DFT results

According to r2SCAN+D3(BJ)-ATM, a Cu2 Ir1 Sc4 Zn1(10-10) slab (R-3m) (5.3 Å thick film) has a density of states within about 0.2 eV of the Fermi level of 0.818 states/eV per atom.
At the GGA-PBEsol level, the (100) surface of MgY4In3 (I4/mmm) (5.2 Å film) shows a density of states within about 0.2 eV of the Fermi level of 1.288 states/eV per atom.
At the MACE-MPA-0 (machine-learned potential) level, Zr2TiIr2In3 (Amm2) shows a bulk modulus of 127 GPa.
According to vdW-DF2, a neutral Ge vacancy (site 6 of 6) in Ge6SSe4Te (P1) (24-atom cell) has a calculated widest gap near the Fermi level of 0.711 eV and a calculated gap between filled and empty levels of 0.000 eV.